Computed values

Cu2BaO2 in I41/amd, temperature: 150 by DFT-HSE06 -> lattice thermal conductivity along the c axis at 150 K (BTE, HSE06) 3.59 W m⁻¹ K⁻¹